Task: estimate the r2SCAN+D4 result for C₄O₂S₄ (P2₁/c).
Answer: magnetization M 0.0 μ_B/atom

Q: What does r2SCAN+D4 give for PF₃NH₃ (Cm)?
A: The magnetization M is 0.0 μ_B/atom.